DFT results

Within rev-vdW-DF2, 1T-chromium disulfide is found to have a magnetic moment per atom of 0.7 μ_B/atom.